Calculated properties

hexagonal La2O3 (P-3m1), N on O's site next to Si on La's site, charge -2, on the O site with 6 La at 2.73 Å, atom: N with 1 Si at 1.81 Å and 5 La at 2.55 to 2.90 Å, part of the defect by PBEsol ΔSCF on r²SCAN geometries (remark: such values missed their lab check) => core-level N 1s binding-energy shift (relative to N on O's site at charge -1) 0.36 eV
niobium silicide (NbSi2) (P6222, #180), free-standing (0001) slab, 1.32 nm thick,, 6 atomic layers, 300 K, current along [11-20] by r2SCAN (remark: not checked against measurements) => ballistic conductance per width 7.74 G₀/nm, ballistic conductance per cross-sectional area 0.455 ×10¹⁵ S/m², ratio to the bulk's ballistic conductance per area 1.27, ratio to the bulk's conductivity (at the same constant relaxation time) 0.928
missing Si atom close to the Si2N2O/Si(001) heterointerface, 5.2 Å into the Si from interface 1, at a site bonded to 4 Si by r2SCAN (remark: one site in one model; a nearby site is lower; a lower state of another sort isn't counted; the same calculation in HSE06 missed its lab check) => transition level above valence band of Si (0/-1) 0.70 eV
Ti (P63/mmc, #194), one argon atom captured by a single vacancy, Ar next to 12 Ti by r2SCAN => shortest Ar-Ti distance 2.68 Å, distance of Ar from the nearest ideal Ti site (a vacated one) 0.45 Å
zinc-blende GaP, Ag at an interstitial site, with the pure elements as reservoirs by HSE06 (remark: a lower state may be missing; not checked against measurements) => formation energy with Fermi level in mid gap 2.70 eV, most stable charge with Fermi level in mid gap 1 e, formation energy with Fermi level at valence band top (charge +1) 1.57 eV
SiMe2(NMe2)2 adsorbed on hydroxylated bixbyite In2O3(111), with 3.4 bridging OH per nm², coverage 0.56 per nm², intact by HSE06-D3//r²SCAN+rVV10 (remark: not checked against measurements) => adsorption energy (negative if bound) -1.19 eV
alpha-quartz GeO2 (P3121), Si on Ge's site next to Y on Ge's site, charge -1, C1 symmetry by HSE06 at r²SCAN's lattice (remark: the structure may be metastable in r2SCAN) => mean distance from Si to 3 O neighbours (for the defect's Si) 1.618 Å
an O vacancy with added N near the interface of amorphous SiO2 on amorphous InGaZnO4, 1.2 Å into the amorphous InGaZnO4 from interface 2 by HISS (remark: one site in one model; a metastable level in HSE06; includes a wider rearrangement of the stack; its depth differs with its charge; the same calculation in HSE06 missed its lab check) => transition level above valence band of amorphous InGaZnO4 (+2/+1) 2.01 eV
gas-phase proton-transfer reaction In(CH3)2F + HF → In(CH3)F2 + CH4 by ωB97X-D3(BJ) => In-F distance (new bond in the first product) 1.95 Å, In-F Mayer bond order (new bond in the first product) 0.84, Hirshfeld charge on the In in the first product 0.81 e, H-C distance (new bond in the second product) 1.10 Å, H-C Mayer bond order (new bond in the second product) 1.00
MoCpN(CO) adsorbed on Mo(110) precovered with 10.7 O per nm², 1.12 nm² cell by rev-vdW-DF2 (remark: the layer rearranges into a higher form than its reference, and a lower one may exist; the layer has a lower arrangement that the search missed) => C-O bond length within the adsorbate 1.32 Å, Mo-N bond length within the adsorbate 1.91 Å
clean (100) surface of germanium with p(2×2) ordering of buckled dimers, C atom (in C2H6N; bonded to 3 H and N; one of 2 alike) of reacted Ta(NMe2)5 (split into C8H24N4Ta (on Ge) and C2H6N (on Ge)), coverage 0.78 per nm² by PBEsol ΔSCF on r²SCAN+rVV10 geometries (remark: not checked against measurements; other products may be lower) => core-level C 1s binding-energy shift (relative to C bonded to 3 H and N in gaseous Ta(NMe2)5) -0.76 eV
amorphous InGaZnO4 surface model (OH coverage = 6.9 nm⁻²), band of the O-H stretch of hydrogen-bonded OH bonded to Ga and In (one mode per cell) at the reacting site before the step O-H* + MoO2Cl2 → O-MoO2Cl* + HCl, 1.2 nm² cell by PBEsol (remark: such values missed their lab check in r2SCAN+rVV10; one small patch, and a learned potential made the glass) => harmonic wavenumber 3112 cm-1